monoclinic Ti5C2S (C2/m)
functional: r2SCAN
total magnetic moment per atom: 0.00 μB/atom

tetragonal Y2ScH6 (I4/mmm)
functional: r2SCAN
shear modulus: 62 GPa
tensile modulus: 150 GPa

C14 NbMn2
functional: PBEsol
remark: the magnetic order is undecided
total magnetic moment per atom: 0.00 μB/atom

cubic TiV6CrRu8 (Pm-3m), double counting: fixed, bands: r2scan, kelvin: 600
functional: r2SCAN+DMFT at 600 K with a fixed double counting, paramagnetic
paramagnetic DMFT band gap: 0.0 eV
long-lived local magnetic moment (DMFT): 2.80 μB
instantaneous local moment from dynamical mean-field theory: 3.25 μB

monoclinic AcThFe4Ge4 (C2/m)
functional: r2SCAN
total magnetic moment per atom: 0.00 μB/atom

Zr3Se5 (P21)
functional: r2SCAN+rVV10
mass per unit volume: 5.77 g/cm³
energy relative to competing phases: -3 meV per atom
cohesive energy of the solid: 5.52 eV atom⁻¹
total DOS at the Fermi energy: 0.38 per eV per atom

orthorhombic Na4PbO4 (Cmcm), (110) surface
functional: r2SCAN
γ_surf: 0.47 J/m^2

triclinic Sc2Ge2TeF13 (P-1)
functional: r2SCAN+rVV10
mean atomic volume: 15.2 Å³ per atom

Bi4Sn2Te9 (C2/m), no spin
functional: r2SCAN+rVV10
mean atomic volume: 34.0 Å³ per atom

Ti2Mn2FeSn (P-3m1)
functional: r2SCAN
energy relative to competing phases: 62 meV per atom
total DOS at the Fermi energy: 0.92 per eV per atom

Zn2PdIrS5 (C2)
functional: r2SCAN+rVV10
mean atomic volume: 18.1 Å³ per atom

tetragonal TaFe2Rh (P4/mmm)
functional: r2SCAN
remark: the magnetic order is undecided
total magnetic moment per atom: 1.30 μB/atom

rock-salt VH, (211) surface
functional: r2SCAN
γ_surf: 2.13 J/m^2

tetragonal FeNiIr2 (I-4m2), (213) surface
functional: r2SCAN
γ_surf: 2.40 J/m^2

tetragonal NbSiO4 (I4/mcm)
functional: r2SCAN
mass per unit volume: 5.45 g/cm³
energy relative to competing phases: 315 meV per atom
cohesive energy of the solid: 6.34 eV atom⁻¹
total DOS at the Fermi energy: 0.18 per eV per atom

tetragonal MnF4 (I41md)
functional: r2SCAN+U
total magnetic moment per atom: 0.60 μB/atom

cubic Hf3Ni3Bi4 (I-43d)
functional: r2SCAN
total magnetic moment per atom: 0.00 μB/atom

hexagonal YAu3O3 (P63/mmc)
functional: r2SCAN
mean atomic volume: 16.3 Å³ per atom

orthorhombic LaMnThOsO7 (Imm2), (11-1) surface
functional: r2SCAN+U
γ_surf: 1.09 J/m^2

CaNiScO4 (P21/c)
functional: r2SCAN+U
largest site-resolved magnetic moment: 1.16 μB
saturation magnetic polarisation J_s: 0.15 T
energy advantage of parallel spin alignment over the best alternative arrangement: 3 meV per magnetic atom

tetragonal Ni3CuAl4 (P4/mmm), (103) surface, nonmagnetic calculation
functional: r2SCAN
γ_surf: 1.81 J/m^2

monoclinic ZnTi2GeS6 (Pm)
functional: r2SCAN+rVV10
mean atomic volume: 20.7 Å³ per atom

monoclinic Al2NbO5 (P21/c)
functional: r2SCAN
mass per unit volume: 4.87 g/cm³
energy relative to competing phases: 38 meV per atom
cohesive energy of the solid: 6.55 eV atom⁻¹

LuYCo2C2 (P42/mcm)
functional: r2SCAN
shear modulus: 70 GPa
tensile modulus: 180 GPa